Calculated properties

We ran r²SCAN+rVV10 on RbNaScCl5 (C2/c) and found that its electron effective mass m_n* (density of states) is 5.1 m₀, its effective density of states in the conduction band at room temperature is 2.9e+20 cm^-3, its energy separation between the two lowest conduction bands is 0.07 eV, its hole mass is 5.3 m₀, its hole DOS effective mass is 8.3 m₀ and its effective density of states in the valence band at room temperature is 6e+20 cm^-3.
When Y2AgC (R-3m) is calculated with DFT-r2SCAN, the mean Bader charge on yttrium atoms is 1.71 e, the mean Bader charge on silver atoms is -1.12 e and the mean Bader charge on carbon atoms is -2.30 e.